{"formula": "ScZrNi₄In₂ intermetallic", "sg": "P6̄m2", "xc": "r2SCAN", "shortest Ni–Ni distance [Å]": 2.49, "nearest-neighbour Ni–In distance [Å]": 2.57, "nearest-neighbour Zr–Ni distance [Å]": 2.69, "nearest-neighbour Sc–Ni distance [Å]": 2.73}
{"formula": "CaCu₂Sb₂ (calcium copper antimonide)", "sg": "I4/mmm", "xc": "r2SCAN", "nearest-neighbour Cu–Sb distance [Å]": 2.60, "nearest-neighbour Ca–Sb distance [Å]": 3.41}
{"formula": "YAg₆O₈Cl", "sg": "Fm3̄m", "xc": "r2SCAN", "nearest-neighbour Ag–O distance [Å]": 2.08, "nearest-neighbour Y–O distance [Å]": 2.38, "nearest-neighbour Ag–Cl distance [Å]": 3.50}
{"formula": "KVP₂S₇", "sg": "C2", "xc": "r2SCAN", "nearest-neighbour P–S distance [Å]": 2.01, "nearest-neighbour V–S distance [Å]": 2.42, "nearest-neighbour K–S distance [Å]": 3.42}
{"formula": "Ca₂HfIr₄Ge₃ (calcium hafnium iridium germanide)", "sg": "P4̄m2", "xc": "r2SCAN", "nearest-neighbour Ir–Ge distance [Å]": 2.47, "nearest-neighbour Hf–Ir distance [Å]": 2.60, "nearest-neighbour Ca–Ge distance [Å]": 3.16}
{"formula": "RbCu₂P₂S₆", "sg": "P1̄", "xc": "r²SCAN+rVV10", "nearest-neighbour P–S distance [Å]": 2.00, "nearest-neighbour Cu–S distance [Å]": 2.30, "nearest-neighbour Rb–S distance [Å]": 3.28}
{"formula": "SrCa2Zn2In2", "sg": "R-3m", "xc": "r2SCAN", "nearest-neighbour Zn–In distance [Å]": 2.77, "nearest-neighbour Ca–In distance [Å]": 3.14, "nearest-neighbour Sr–Zn distance [Å]": 3.56}
{"formula": "Cs₂SrCo₃F₁₂ (cesium strontium cobalt fluoride)", "sg": "C2/m", "xc": "r²SCAN+U", "nearest-neighbour Co–F distance [Å]": 1.85, "nearest-neighbour Sr–F distance [Å]": 2.35, "nearest-neighbour Cs–F distance [Å]": 2.99}
{"formula": "CaTmInCl₆ (calcium thulium indium chloride)", "sg": "P3̄1c", "xc": "r²SCAN+rVV10", "nearest-neighbour Tm–Cl distance [Å]": 2.60, "nearest-neighbour Ca–Cl distance [Å]": 2.73, "nearest-neighbour In–Cl distance [Å]": 3.14}
{"formula": "Na2PbO3", "sg": "C2/m", "xc": "r2SCAN", "nearest-neighbour Pb–O distance [Å]": 2.20, "nearest-neighbour Na–O distance [Å]": 2.33}
{"formula": "AmCm₄O₁₀", "sg": "R3̄m", "xc": "r2SCAN", "nearest-neighbour Am–O distance [Å]": 2.18, "Cm–O nearest-neighbor distance [Å]": 2.33}
{"formula": "rhodium hexafluoride (RhF₆)", "sg": "Pnma", "xc": "r²SCAN+rVV10", "nearest-neighbour Rh–F distance [Å]": 1.83}